| formula | symmetry | case | theory | remark | result |
|---|---|---|---|---|---|
| CoAuSn4(101) surface | #123 | 7.4 Å film | GGA-PBEsol | - | computed E_g 0.00 eV |
| Ba2Cd2As3 | #12 | V_As^0 center (3-fold site), 42-atom cell, from the pure elements | GGA-PBEsol | doubtful | formation energy E_f 1.96 eV |